Computed values

According to r2SCAN, a substitutional sulfur impurity at the nitrogen site in beta-Si3N4 (N sublattice position coordinated by 3 Si atoms, mean separation 1.74 Å, total spin magnetization 1 μB (charge state -2), 0 μB (charge state -3), metastable state of the -2 defect) (remark: it has rearranged away from the named sites; one charge is never the lowest (negative U); a lower electronic state was found; such barriers missed their lab check, and real ones can be far lower) has a classical electron trapping barrier from configuration-coordinate potential energy curves, defect charge -2 before capture of 0.00 eV, a nonradiative electron capture barrier in the Marcus approximation, charge state -2 before capture of 0.01 eV and a Marcus barrier for hole capture in charge state -3 of 1.13 eV.
At the DD-r2SCAN level, C on O's site next to interstitial H in monoclinic HfO2 (P21/c) (on the O site with 3 Hf neighbours at a mean 2.08 Å, net spin 0 μB at charge +3 and 1 μB at charge +2, in a metastable form at charge +2) (remark: it has rearranged away from the named sites; one charge is never the lowest (negative U); the carrier changes its orbital on the way; from an extrapolated curve; such barriers missed their lab check, and real ones can be far lower) shows a classical electron trapping barrier from configuration-coordinate potential energy curves, defect charge +3 before capture of 0.04 eV.